Simulation summary

## orthorhombic W3GeSi5 (space group Fmm2, No. 42)
DFT-PBEsol results
remark: doubtful
electronic DOS in a window of about ±0.2 eV centered on the Fermi energy: 0.108 states/eV per atom

## rock-salt ZrN (space group Fm-3m)
DFT (LDA) results
electronic DOS in a window of about ±0.2 eV centered on the Fermi energy: 0.319 states/eV per atom
average electron speed at the Fermi level: 10.53 10⁵ m/s

## trigonal ScNbS2Se2 (space group P3m1, No. 156)
PBE+D3(BJ) results
electronic DOS in a window of about ±0.2 eV centered on the Fermi energy: 0.930 states/eV per atom

## antiperovskite Sc3InB (space group Pm-3m, No. 221), at 3 GPa
DFT-PBEsol results
electronic DOS in a window of about ±0.2 eV centered on the Fermi energy: 1.094 states/eV per atom